First-principles data

Q: What does HSE06 give for K10NaLa9H2O18 [No. 12]?
A: The bandgap calculated with spin–orbit coupling (SOC) is 3.98 eV.

Task: estimate the r2SCAN result for a (111)-oriented surface of Th3InN [No. 221].
Answer: vacuum work function 3.60 eV

Task: estimate the r2SCAN result for Sm6Ni16AlSi6 [Fm-3m].
Answer: modulus of rigidity 60 GPa and Young's modulus E 157 GPa

Q: What does LDA give for La4Si4O13 [No. 2]?
A: The enthalpy of formation is -3.44 eV/atom.

Task: estimate the r2SCAN result for HgZnGa3As3Se2 [No. 9].
Answer: density 5.95 g/cc, signed distance to the hull of all other phases (positive above) 29 meV per atom and cohesive energy 2.89 eV/atom

Task: estimate the r2SCAN result for BaNiC2 [No. 129].
Answer: Wulff-averaged surface energy 0.57 J m-2, Wulff area fraction of the main facet family 73 %, Wulff shape flatness 1, elongation of the Wulff shape 1.9, Wadell sphericity of the Wulff polyhedron 0.82 and energy of formation for a particle 5 nanometres in size -0.017 eV/atom

Task: estimate the r2SCAN+U+rVV10 result for Mn5O6(TeO3)2 [No. 2].
Answer: atomic volume 12.8 A^3/atom

Q: What does RPA, on RPBE's structures give for the (01-12) surface of Pd3B2 [R-3c] (sites: 1)?
A: The CO adsorption energy (RPA) is -0.70 eV.